Relaxed structures from a DFT study of the reaction O-H* + Al(OiPr)3 → O-Al(OiPr)2* + iPrOH (first ligand exchange) on α-cristobalite SiO2(101) with 4.9 single silanols per nm²

They can include metastable forms, forms that only their symmetry keeps from distorting, and reference structures, such as a clean host or a free molecule. Many lattices were held, and may come from another functional. Learned potentials proposed many of the starting structures, and made any amorphous part.

A slab (1 Al, 9 C, 37 H, 67 O and 32 Si atoms), relaxed in r2SCAN+rVV10 with the first 40 atoms held:
146
Lattice="12.8567 0 0 -2.0524 12.6918 0 0 0 25" pbc="T T F"
H 7.08 2.814 6
H 3.353 5.987 6
H -0.375 9.16 6
H 8.755 12.333 6
H 1.73 0.184 6.474
H 10.859 3.357 6.474
H 7.132 6.53 6.474
H 3.405 9.703 6.474
O 5.86 1.102 7.332
O 2.133 4.275 7.332
O 11.262 7.448 7.332
O 7.535 10.621 7.332
Si 6.589 2.542 7.355
Si 2.862 5.715 7.355
Si -0.866 8.888 7.355
Si 8.264 12.061 7.355
Si 2.254 0.294 7.843
O 9.266 0.518 7.774
Si 11.383 3.467 7.843
O 5.539 3.691 7.774
Si 7.656 6.64 7.843
O 1.812 6.864 7.774
Si 3.929 9.813 7.843
O 10.942 10.037 7.774
O 0 2.816 7.898
O 9.129 5.989 7.898
O 5.402 9.162 7.898
O 1.675 12.335 7.898
Si 5.232 0.017 8.345
O 2.383 1.84 8.29
Si 1.505 3.19 8.345
O 11.512 5.013 8.29
Si 10.634 6.363 8.345
O 7.785 8.186 8.29
Si 6.907 9.536 8.345
O 4.058 11.358 8.29
O 7.806 2.577 8.414
O 4.078 5.75 8.414
O 0.351 8.923 8.414
O 9.48 12.096 8.414
Si 10.777 11.239 8.848
Si 9.106 1.719 8.856
O 10.409 2.673 8.869
Si 5.377 4.897 8.869
O 6.687 5.842 8.866
Si 1.645 8.068 8.856
O 2.959 9.012 8.868
O -0.774 12.191 8.867
O 5.283 0.628 9.839
O 1.533 3.818 9.831
O 10.645 6.983 9.834
O 7.004 10.151 9.825
O 10.534 10.667 10.335
O 8.908 1.154 10.363
O 5.174 4.41 10.404
O 1.385 7.542 10.361
O 0.055 2.142 11.221
O 5.523 8.413 11.155
Si 6.309 9.83 11.233
O 1.722 11.628 11.179
Si 4.585 0.332 11.261
Si 0.859 3.549 11.267
O 9.219 5.284 11.26
Si 9.984 6.718 11.277
O 5.252 11.035 11.492
O 3.608 1.568 11.601
O -0.149 4.761 11.613
O 8.952 7.909 11.625
Si 9.366 1.328 11.909
Si 1.875 7.722 11.894
Si 11.033 10.856 11.862
Si 5.6 4.575 11.965
O 3.352 7.089 12.021
O -0.36 10.21 12.031
O 10.847 0.754 12.162
O 7.085 3.991 12.193
O -1.685 12.419 12.258
O 5.743 0.268 12.407
Si 12.405 1.111 12.375
O 9.403 2.875 12.358
O 2.012 3.526 12.401
Si 8.644 4.301 12.422
O 11.147 6.742 12.4
Si 4.867 7.523 12.354
O 1.997 9.268 12.361
O 7.41 9.863 12.412
Si 1.156 10.658 12.37
O 5.659 6.117 12.48
Si 5.043 12.129 12.653
O 8.331 0.453 12.818
Si 3.337 2.665 12.762
Si -0.391 5.881 12.761
Si 8.762 9.037 12.782
O 9.987 10.091 12.821
O 4.576 3.702 12.868
O 0.868 6.891 12.853
O 4.973 8.526 13.623
H 4.928 10.172 13.696
O 1.28 11.495 13.739
O -0.206 1.807 13.83
O 8.878 5.019 13.869
O 4.867 11.14 13.994
O 3.008 1.879 14.149
H 3.214 0.929 14.153
H 0.703 1.754 14.163
H 9.793 5.03 14.189
O -0.736 5.146 14.174
O 8.623 8.341 14.235
H -0.409 4.246 14.292
H 8.546 7.38 14.258
H 1.854 11.177 14.527
H 4.97 8.523 14.639
H 6.435 1.305 14.827
H 0.894 8.874 15.085
H 8.883 1.149 15.474
H 6.436 7.084 15.553
H 2.428 8.148 15.607
O 2.694 10.79 15.707
Al 4.43 10.914 15.811
C 6.161 1.459 15.878
C 1.538 8.682 15.949
H 6.076 2.539 16.028
O 5.044 9.288 16.027
H 5.177 1.014 16.055
H 0.072 11.012 16.232
H 7.097 9.371 16.285
C 8.597 1.394 16.503
H 8.625 2.482 16.618
C 6.373 7.381 16.604
H 0.989 8.035 16.64
C 1.926 9.985 16.623
C 6.225 8.884 16.745
O 5.177 12.132 16.709
C 7.208 0.851 16.801
H 5.515 6.874 17.056
H 7.283 7.037 17.103
C 0.72 10.782 17.083
H 9.332 0.95 17.178
H 2.56 9.758 17.494
H 1.032 11.722 17.545
H 6.947 1.109 17.839
H 0.138 10.212 17.812
C 6.117 9.306 18.198
H 6.007 10.39 18.279
H 5.25 8.825 18.664
H 7.013 9.009 18.75

A slab (1 Al, 9 C, 37 H, 67 O and 32 Si atoms), relaxed in r2SCAN+rVV10 with the first 40 atoms held:
146
Lattice="12.8567 0 0 -2.0524 12.6918 0 0 0 25" pbc="T T F"
H 7.08 2.814 6
H 3.353 5.987 6
H -0.375 9.16 6
H 8.755 12.333 6
H 1.73 0.184 6.474
H 10.859 3.357 6.474
H 7.132 6.53 6.474
H 3.405 9.703 6.474
O 5.86 1.102 7.332
O 2.133 4.275 7.332
O 11.262 7.448 7.332
O 7.535 10.621 7.332
Si 6.589 2.542 7.355
Si 2.862 5.715 7.355
Si -0.866 8.888 7.355
Si 8.264 12.061 7.355
Si 2.254 0.294 7.843
O 9.266 0.518 7.774
Si 11.383 3.467 7.843
O 5.539 3.691 7.774
Si 7.656 6.64 7.843
O 1.812 6.864 7.774
Si 3.929 9.813 7.843
O 10.942 10.037 7.774
O 0 2.816 7.898
O 9.129 5.989 7.898
O 5.402 9.162 7.898
O 1.675 12.335 7.898
Si 5.232 0.017 8.345
O 2.383 1.84 8.29
Si 1.505 3.19 8.345
O 11.512 5.013 8.29
Si 10.634 6.363 8.345
O 7.785 8.186 8.29
Si 6.907 9.536 8.345
O 4.058 11.358 8.29
O 7.806 2.577 8.414
O 4.078 5.75 8.414
O 0.351 8.923 8.414
O 9.48 12.096 8.414
Si 10.777 11.239 8.848
Si 9.106 1.719 8.856
O 10.409 2.675 8.866
Si 5.377 4.895 8.866
O 6.684 5.845 8.866
Si 1.643 8.068 8.852
O 2.959 9.008 8.869
O -0.774 12.191 8.866
O 5.287 0.628 9.836
O 1.541 3.823 9.828
O 10.665 6.991 9.828
O 6.972 10.142 9.836
O 10.54 10.665 10.335
O 8.917 1.152 10.357
O 5.18 4.393 10.396
O 1.364 7.532 10.351
O 0.097 2.113 11.209
O 9.231 5.283 11.228
O 5.516 8.442 11.229
O 1.783 11.603 11.2
Si 4.63 0.323 11.276
Si 0.88 3.531 11.266
Si 10.002 6.71 11.264
Si 6.309 9.864 11.273
O 3.609 1.534 11.603
O -0.147 4.725 11.622
O 8.97 7.9 11.611
O 5.273 11.058 11.585
Si 9.384 1.326 11.899
Si 1.879 7.685 11.875
Si 11.065 10.841 11.855
Si 5.622 4.539 11.953
O 3.354 7.034 11.953
O -0.324 10.197 11.997
O 10.872 0.743 12.128
O 7.114 3.973 12.171
O 9.459 2.885 12.326
Si 4.853 7.466 12.342
O -1.662 12.399 12.27
O 5.777 0.306 12.416
Si 12.424 1.093 12.362
O 2.04 3.519 12.394
Si 8.673 4.292 12.393
O 11.161 6.723 12.391
O 2.025 9.223 12.362
O 7.442 9.852 12.427
Si 1.194 10.624 12.364
O 5.671 6.083 12.469
O 8.359 0.495 12.828
Si 3.354 2.641 12.755
Si -0.384 5.854 12.758
O 0.885 6.854 12.848
Si 8.794 9.023 12.77
O 10.031 10.061 12.819
Si 5.061 12.144 12.778
O 4.606 3.664 12.861
H 4.743 9.249 13.636
O -0.201 1.8 13.817
O 8.909 5.023 13.838
O 4.882 8.292 13.768
O 1.297 11.423 13.761
O 4.901 11.328 14.138
H 3.244 0.932 14.179
H 0.707 1.751 14.152
O 3.014 1.875 14.153
H 9.824 5.011 14.159
O -0.735 5.132 14.178
H 8.64 7.337 14.207
O 8.657 8.303 14.218
H -0.426 4.224 14.29
H 1.861 11.04 14.512
H 5.941 1.161 15.071
H 0.401 9.234 15.333
H 8.483 1.011 15.388
H 1.738 8.081 15.481
H 5.038 8.756 15.501
H 6.638 7.251 15.705
O 2.747 10.505 15.657
Al 4.397 11.04 15.765
C 1.115 8.789 16.034
H 7.263 9.648 16.008
C 5.846 1.442 16.128
H 5.838 2.535 16.169
O 5.205 9.41 16.218
C 8.344 1.329 16.426
H 4.882 1.08 16.497
H 8.421 2.42 16.463
C 6.799 7.666 16.703
C 6.589 9.16 16.72
C 1.968 9.869 16.677
H 0.457 11.404 16.703
H 0.55 8.237 16.79
C 6.992 0.862 16.945
H 9.153 0.904 17.026
H 7.829 7.444 16.99
O 4.889 12.136 16.967
H 6.124 7.177 17.411
H 2.658 9.396 17.393
C 1.137 10.911 17.405
H 1.784 11.668 17.856
H 6.879 1.198 17.987
C 6.696 9.768 18.094
H 6.452 10.831 18.075
H 0.54 10.449 18.197
H 7.72 9.642 18.453
H 6.021 9.261 18.788

A slab (1 Al, 9 C, 37 H, 67 O and 32 Si atoms), relaxed in r2SCAN+rVV10 with the first 40 atoms held:
146
Lattice="12.8567 0 0 -2.0524 12.6918 0 0 0 25" pbc="T T F"
H 7.08 2.814 6
H 3.353 5.987 6
H -0.375 9.16 6
H 8.755 12.333 6
H 1.73 0.184 6.474
H 10.859 3.357 6.474
H 7.132 6.53 6.474
H 3.405 9.703 6.474
O 5.86 1.102 7.332
O 2.133 4.275 7.332
O 11.262 7.448 7.332
O 7.535 10.621 7.332
Si 6.589 2.542 7.355
Si 2.862 5.715 7.355
Si -0.866 8.888 7.355
Si 8.264 12.061 7.355
Si 2.254 0.295 7.843
O 9.267 0.518 7.774
Si 11.383 3.467 7.843
O 5.539 3.691 7.774
Si 7.656 6.64 7.843
O 1.812 6.864 7.774
Si 3.929 9.813 7.843
O 10.941 10.037 7.774
O 0 2.816 7.898
O 9.129 5.989 7.898
O 5.402 9.162 7.898
O 1.675 12.335 7.898
Si 5.232 0.017 8.345
O 2.383 1.84 8.29
Si 1.505 3.19 8.345
O 11.512 5.013 8.29
Si 10.634 6.363 8.345
O 7.785 8.186 8.29
Si 6.907 9.536 8.345
O 4.058 11.358 8.29
O 7.806 2.577 8.414
O 4.078 5.75 8.414
O 0.351 8.923 8.414
O 9.481 12.096 8.414
Si 9.108 1.72 8.852
O 10.409 2.676 8.866
Si 5.379 4.895 8.856
O 6.683 5.848 8.864
Si 1.65 8.067 8.856
O 2.957 9.018 8.866
Si 10.774 11.235 8.85
O -0.775 12.187 8.867
O 5.24 0.646 9.828
O 1.54 3.805 9.839
O 10.664 7.01 9.821
O 6.946 10.186 9.819
O 10.509 10.646 10.328
O 8.93 1.148 10.358
O 5.192 4.354 10.368
O 1.455 7.505 10.359
O 9.258 5.288 11.21
O 5.512 8.462 11.185
Si 6.285 9.884 11.248
O 1.733 11.665 11.242
Si 4.562 0.389 11.27
O 0.113 2.118 11.261
Si 0.898 3.538 11.294
Si 10.009 6.724 11.26
O 3.585 1.616 11.623
O -0.127 4.746 11.627
O 8.959 7.899 11.617
O 5.228 11.06 11.599
Si 11.053 10.804 11.845
Si 9.426 1.337 11.89
Si 5.67 4.54 11.906
Si 1.928 7.712 11.895
O -0.337 10.153 11.946
O 10.893 0.731 12.14
O 7.156 3.948 12.122
O 3.41 7.106 12.116
O -1.66 12.361 12.248
O 9.502 2.891 12.315
O 5.774 6.1 12.34
O 2.043 9.266 12.312
O 5.772 0.404 12.358
Si 12.455 1.065 12.389
O 2.042 3.552 12.437
Si 8.706 4.295 12.373
O 11.173 6.749 12.382
Si 4.95 7.485 12.36
O 7.433 9.915 12.384
Si 1.156 10.628 12.368
Si 5.036 12.246 12.666
O 8.373 0.503 12.811
Si 3.379 2.709 12.812
O 4.645 3.728 12.848
Si -0.365 5.886 12.753
O 0.902 6.888 12.839
Si 8.746 9.036 12.754
O 10.026 10.019 12.827
O 8.94 5.028 13.814
O 5.149 8.291 13.778
O 1.197 11.358 13.786
O -0.163 1.716 13.862
H 4.764 10.476 14.049
O 4.76 11.453 14.122
H 0.727 1.606 14.229
O 3.107 2.012 14.237
H 9.844 4.976 14.159
O -0.733 5.189 14.18
H 6.041 8.244 14.156
O 8.377 8.328 14.174
H 7.068 2.401 14.305
H 8.691 7.424 14.304
H -0.314 4.345 14.383
H 3.807 1.444 14.648
H 1.739 11.032 14.567
H 7.223 12.043 15.069
H 1.518 8.41 15.192
C 7.131 2.413 15.396
O 5.278 0.846 15.496
H 7.872 1.673 15.718
H 5.061 2.866 15.654
H 7.479 3.404 15.701
O 2.744 10.714 15.737
H 0.336 9.593 15.789
Al 3.931 11.981 15.773
C 5.773 2.103 15.997
C 1.165 8.944 16.081
H 8.414 11.176 16.051
C 7.519 11.804 16.093
H 3.85 8.329 16.219
H 6.186 10.142 16.328
H 9.829 0.047 16.601
C 2.301 9.745 16.693
H 0.79 8.207 16.795
C 6.399 11.098 16.846
O 5.233 11.902 16.874
C 3.458 8.85 17.099
C 5.793 2.106 17.515
H 4.26 9.437 17.55
H 1.927 10.278 17.58
H 3.13 8.102 17.827
H 6.511 1.37 17.888
H 4.802 1.864 17.909
H 6.08 3.092 17.892
H 7.699 10.142 18.293
C 6.811 10.78 18.274
H 6.004 10.274 18.81
H 7.038 11.71 18.802

A slab (1 Al, 9 C, 37 H, 67 O and 32 Si atoms), relaxed in r2SCAN+rVV10 with the first 40 atoms held:
146
Lattice="12.8567 0 0 -2.0524 12.6918 0 0 0 25" pbc="T T F"
H 7.08 2.814 6
H 3.353 5.987 6
H -0.375 9.16 6
H 8.755 12.333 6
H 1.73 0.184 6.474
H 10.859 3.357 6.474
H 7.132 6.53 6.474
H 3.405 9.703 6.474
O 5.86 1.102 7.332
O 2.133 4.275 7.332
O 11.262 7.448 7.332
O 7.535 10.621 7.332
Si 6.589 2.542 7.355
Si 2.862 5.715 7.355
Si -0.866 8.888 7.355
Si 8.264 12.061 7.355
Si 2.254 0.295 7.843
O 9.267 0.518 7.774
Si 11.383 3.467 7.843
O 5.539 3.691 7.774
Si 7.656 6.64 7.843
O 1.812 6.864 7.774
Si 3.929 9.813 7.843
O 10.941 10.037 7.774
O 0 2.816 7.898
O 9.129 5.989 7.898
O 5.402 9.162 7.898
O 1.675 12.335 7.898
Si 5.232 0.017 8.345
O 2.383 1.84 8.29
Si 1.505 3.19 8.345
O 11.512 5.013 8.29
Si 10.634 6.363 8.345
O 7.785 8.186 8.29
Si 6.907 9.536 8.345
O 4.058 11.358 8.29
O 7.806 2.577 8.414
O 4.078 5.75 8.414
O 0.351 8.923 8.414
O 9.481 12.096 8.414
Si 9.108 1.72 8.852
O 10.409 2.676 8.867
Si 5.379 4.895 8.856
O 6.683 5.849 8.864
Si 1.65 8.066 8.856
O 2.956 9.019 8.866
Si 10.774 11.235 8.85
O -0.774 12.186 8.868
O 5.234 0.641 9.831
O 1.543 3.806 9.838
O 10.664 7.013 9.819
O 6.945 10.185 9.82
O 10.504 10.649 10.328
O 8.933 1.15 10.358
O 5.198 4.353 10.369
O 1.456 7.5 10.358
O 9.253 5.296 11.206
O 5.505 8.473 11.194
Si 4.563 0.394 11.278
O 0.121 2.118 11.261
Si 0.9 3.54 11.293
Si 10.008 6.73 11.258
Si 6.285 9.889 11.251
O 1.738 11.67 11.279
O 3.588 1.624 11.629
O -0.129 4.745 11.623
O 8.959 7.906 11.615
O 5.235 11.073 11.603
Si 11.054 10.804 11.843
Si 9.435 1.345 11.888
Si 5.677 4.545 11.906
Si 1.93 7.705 11.896
O -0.338 10.149 11.935
O 10.9 0.734 12.139
O 7.16 3.948 12.13
O 3.411 7.097 12.116
O -1.654 12.36 12.249
O 9.513 2.899 12.307
O 5.783 6.105 12.334
O 2.046 9.26 12.309
O 5.78 0.42 12.359
Si 12.462 1.065 12.389
O 2.042 3.559 12.439
Si 8.711 4.3 12.373
O 11.172 6.751 12.379
Si 4.949 7.485 12.364
O 7.432 9.918 12.388
Si 1.149 10.614 12.382
Si -0.368 5.886 12.749
Si 5.045 12.263 12.665
O 8.382 0.519 12.817
Si 3.383 2.721 12.815
O 4.648 3.74 12.849
O 0.901 6.884 12.84
Si 8.747 9.041 12.754
O 10.026 10.024 12.828
O 8.952 5.029 13.813
O 5.141 8.281 13.787
O 1.15 11.296 13.824
O -0.159 1.714 13.863
H 4.754 10.507 14.067
O 4.769 11.484 14.127
H 0.731 1.605 14.232
O 3.118 2.029 14.243
H 9.86 4.981 14.15
O -0.745 5.186 14.173
H 6.03 8.233 14.17
O 8.383 8.329 14.175
H 8.701 7.426 14.303
H 7.191 2.43 14.391
H -0.315 4.349 14.384
H 1.773 11.03 14.568
H 3.834 1.485 14.66
H 7.282 11.914 15.123
O 5.309 0.912 15.488
C 7.192 2.447 15.484
H 5.118 2.935 15.622
O 2.784 10.762 15.722
H 7.536 3.435 15.803
Al 3.956 12.046 15.767
H 7.901 1.698 15.852
C 5.797 2.163 16.007
H 8.357 10.916 16.117
C 7.529 11.631 16.15
H 3.196 8.215 16.25
H 6.023 10.113 16.324
H 1.202 9.686 16.411
H 7.864 12.529 16.678
C 2.172 10.036 16.792
C 6.324 11.033 16.864
O 5.249 11.958 16.88
C 3.03 8.832 17.137
C 5.731 2.168 17.525
H 4.002 9.164 17.515
H 1.344 11.815 17.693
H 6.415 1.421 17.938
H 4.716 1.944 17.861
H 6.013 3.149 17.917
H 2.554 8.219 17.906
C 1.936 10.944 17.986
H 7.473 9.915 18.323
C 6.661 10.647 18.293
H 2.893 11.289 18.395
H 5.788 10.221 18.795
H 1.4 10.416 18.779
H 6.97 11.537 18.849

A slab (1 Al, 9 C, 37 H, 67 O and 32 Si atoms), relaxed in r2SCAN+rVV10 with the first 40 atoms held:
146
Lattice="12.8567 0 0 -2.0524 12.6918 0 0 0 25" pbc="T T F"
H 7.08 2.814 6
H 3.353 5.987 6
H -0.375 9.16 6
H 8.755 12.333 6
H 1.73 0.184 6.474
H 10.859 3.357 6.474
H 7.132 6.53 6.474
H 3.405 9.703 6.474
O 5.86 1.102 7.332
O 2.133 4.275 7.332
O 11.262 7.448 7.332
O 7.535 10.621 7.332
Si 6.589 2.542 7.355
Si 2.862 5.715 7.355
Si -0.866 8.888 7.355
Si 8.264 12.061 7.355
Si 2.254 0.295 7.843
O 9.267 0.518 7.774
Si 11.383 3.467 7.843
O 5.539 3.691 7.774
Si 7.656 6.64 7.843
O 1.812 6.864 7.774
Si 3.929 9.813 7.843
O 10.941 10.037 7.774
O 0 2.816 7.898
O 9.129 5.989 7.898
O 5.402 9.162 7.898
O 1.675 12.335 7.898
Si 5.232 0.017 8.345
O 2.383 1.84 8.29
Si 1.505 3.19 8.345
O 11.512 5.013 8.29
Si 10.634 6.363 8.345
O 7.785 8.186 8.29
Si 6.907 9.536 8.345
O 4.058 11.358 8.29
O 7.806 2.577 8.414
O 4.078 5.75 8.414
O 0.351 8.923 8.414
O 9.481 12.096 8.414
Si 1.652 8.065 8.848
Si 10.781 11.235 8.849
Si 9.104 1.718 8.859
O 10.408 2.672 8.865
Si 5.38 4.894 8.852
O 6.681 5.852 8.863
O 2.951 9.026 8.866
O -0.774 12.192 8.866
O 5.203 0.686 9.817
O 1.513 3.82 9.825
O 10.658 7.009 9.824
O 6.947 10.191 9.815
O 1.467 7.487 10.346
O 10.609 10.6 10.326
O 8.897 1.151 10.361
O 5.203 4.332 10.354
O 9.23 5.336 11.247
O 5.431 8.56 11.201
Si 6.246 9.958 11.241
Si 4.543 0.516 11.277
O 0.007 2.265 11.33
Si 0.855 3.643 11.286
Si 9.986 6.768 11.267
O 1.68 11.79 11.275
O 5.235 11.18 11.54
O -0.134 4.898 11.561
O 8.948 7.966 11.587
O 3.562 1.722 11.673
Si 9.385 1.346 11.899
Si 5.675 4.583 11.885
Si 1.939 7.731 11.874
Si 11.034 10.879 11.863
O 10.853 0.734 12.122
O 7.141 3.966 12.146
O -1.681 12.454 12.118
O 5.809 6.162 12.223
O 3.406 7.133 12.154
O 2.061 9.323 12.178
O -0.348 10.274 12.193
O 9.49 2.909 12.291
Si 1.194 10.664 12.313
O 5.74 0.482 12.364
Si 12.404 1.128 12.398
O 2.024 3.711 12.39
Si 8.693 4.309 12.391
O 11.136 6.822 12.408
Si 4.956 7.52 12.358
O 7.387 9.954 12.388
Si -0.379 5.977 12.741
Si 8.715 9.092 12.731
Si 4.986 12.278 12.703
O 8.328 0.548 12.849
Si 3.333 2.859 12.839
O 4.617 3.854 12.847
O 0.871 7.006 12.845
O 9.978 10.102 12.808
O 8.931 5.006 13.847
O 5.189 8.232 13.809
O 1.536 11.29 13.837
O -0.154 1.648 13.891
H 2.507 11.418 13.976
O 4.524 11.493 14.067
H 9.831 4.938 14.197
O -0.7 5.233 14.153
H 6.09 8.177 14.161
O 8.383 8.377 14.157
H 4.891 10.611 14.225
O 3.011 2.279 14.278
H 8.756 7.5 14.312
H 0.433 1.04 14.414
H -0.175 4.458 14.388
H -0.755 9.279 14.821
H 3.517 1.645 14.866
H 6.226 1.529 15.114
O -0.865 12.345 15.245
H 9.301 12.44 15.17
H 1.649 8.859 15.334
H 9.836 10.752 15.309
H -0.518 7.647 15.471
Al 0.773 11.83 15.506
C -0.456 8.713 15.711
O 3.93 0.442 15.795
C 9.736 11.696 15.846
C 5.952 1.658 16.164
C 0.952 9.084 16.163
H 5.412 2.606 16.261
C -1.772 12.162 16.359
H -0.242 1.562 16.545
H -1.174 8.93 16.508
O 1.042 10.46 16.484
H 3.592 12.26 16.538
C 5.083 0.509 16.64
H 9.043 11.548 16.68
H 6.871 1.723 16.753
H -1.362 11.377 17.012
C 0.188 0.762 17.156
H 1.375 7.204 17.152
C 1.383 8.275 17.373
H 1.179 1.08 17.491
H 2.39 8.562 17.683
H 12.41 0.624 18.036
C 4.647 0.668 18.085
H 4.076 1.593 18.203
H 0.7 8.465 18.206
H 1.969 12.515 18.388
H 5.514 0.708 18.751

A slab (1 Al, 9 C, 37 H, 67 O and 32 Si atoms), relaxed in r2SCAN+rVV10 with the first 40 atoms held:
146
Lattice="12.8567 0 0 -2.0524 12.6918 0 0 0 25" pbc="T T F"
H 7.08 2.814 6
H 3.353 5.987 6
H -0.375 9.16 6
H 8.755 12.333 6
H 1.73 0.184 6.474
H 10.859 3.357 6.474
H 7.132 6.53 6.474
H 3.405 9.703 6.474
O 5.86 1.102 7.332
O 2.133 4.275 7.332
O 11.262 7.448 7.332
O 7.535 10.621 7.332
Si 6.589 2.542 7.355
Si 2.862 5.715 7.355
Si -0.866 8.888 7.355
Si 8.264 12.061 7.355
Si 2.254 0.294 7.843
O 9.266 0.518 7.774
Si 11.383 3.467 7.843
O 5.539 3.691 7.774
Si 7.656 6.64 7.843
O 1.812 6.864 7.774
Si 3.929 9.813 7.843
O 10.942 10.037 7.774
O 0 2.816 7.898
O 9.129 5.989 7.898
O 5.402 9.162 7.898
O 1.675 12.335 7.898
Si 5.232 0.017 8.345
O 2.383 1.84 8.29
Si 1.505 3.19 8.345
O 11.512 5.013 8.29
Si 10.634 6.363 8.345
O 7.785 8.186 8.29
Si 6.907 9.536 8.345
O 4.058 11.358 8.29
O 7.806 2.577 8.414
O 4.078 5.75 8.414
O 0.351 8.923 8.414
O 9.48 12.096 8.414
Si 10.773 11.235 8.85
Si 9.109 1.721 8.853
O 10.409 2.677 8.867
Si 5.379 4.895 8.857
O 6.683 5.849 8.865
Si 1.65 8.066 8.857
O 2.956 9.019 8.866
O -0.775 12.186 8.869
O 5.24 0.642 9.831
O 1.542 3.809 9.837
O 10.668 7.01 9.82
O 6.942 10.186 9.82
O 10.492 10.647 10.325
O 8.937 1.152 10.36
O 5.197 4.352 10.369
O 1.462 7.501 10.36
O 9.25 5.294 11.206
O 5.506 8.473 11.197
Si 4.568 0.394 11.278
O 0.126 2.116 11.26
Si 0.9 3.541 11.292
Si 10.009 6.727 11.258
Si 6.288 9.889 11.254
O 1.739 11.671 11.269
O 3.593 1.623 11.63
O -0.131 4.743 11.627
O 8.96 7.904 11.61
O 5.241 11.072 11.616
Si 11.051 10.799 11.836
Si 9.441 1.348 11.889
Si 5.676 4.542 11.907
Si 1.931 7.71 11.899
O -0.341 10.141 11.908
O 10.905 0.737 12.143
O 7.159 3.944 12.131
O 3.412 7.105 12.13
O -1.653 12.354 12.242
O 9.516 2.902 12.31
O 5.782 6.103 12.334
O 2.042 9.265 12.311
O 5.782 0.414 12.362
Si 12.469 1.062 12.389
O 2.046 3.563 12.434
Si 8.709 4.299 12.373
O 11.169 6.746 12.384
Si 4.953 7.486 12.368
O 7.438 9.916 12.388
Si 1.14 10.617 12.367
Si 5.052 12.267 12.674
O 8.388 0.524 12.82
Si 3.382 2.721 12.814
Si -0.367 5.886 12.752
O 0.899 6.887 12.839
Si 8.75 9.035 12.753
O 10.031 10.017 12.828
O 4.648 3.737 12.852
O 8.944 5.031 13.814
O 5.159 8.277 13.792
O 1.12 11.308 13.804
O -0.142 1.706 13.862
H 4.774 10.52 14.079
O 4.788 11.496 14.143
H 0.752 1.605 14.221
O 3.103 2.029 14.239
H 9.85 4.979 14.156
O -0.736 5.192 14.181
H 6.056 8.234 14.158
O 8.386 8.317 14.169
H 8.695 7.409 14.287
H 7.19 2.389 14.405
H -0.299 4.36 14.396
H 1.711 11.006 14.562
H 3.811 1.474 14.658
H 1.112 8.645 15.315
H 2.803 8.111 15.373
H 7.262 11.643 15.368
O 5.27 0.892 15.476
C 7.177 2.397 15.498
H 5.109 2.919 15.607
O 2.758 10.718 15.677
H 7.537 3.375 15.83
Al 3.899 12.021 15.763
H 7.868 1.631 15.869
C 5.77 2.137 16.003
C 1.97 8.481 15.975
H 5.746 9.977 16.449
H 8.163 10.561 16.444
C 7.4 11.345 16.411
H 1.696 7.712 16.703
C 2.349 9.775 16.672
H 0.356 10.575 16.829
C 6.091 10.864 17.02
O 5.118 11.894 16.951
H 7.767 12.214 16.966
H 3.207 9.59 17.337
C 5.68 2.143 17.519
C 1.205 10.354 17.484
H 4.655 1.943 17.839
H 6.34 1.381 17.944
H 5.978 3.119 17.915
H 1.51 11.281 17.977
H 0.875 9.648 18.252
C 6.262 10.447 18.47
H 6.999 9.645 18.567
H 5.312 10.102 18.885
H 6.599 11.306 19.058
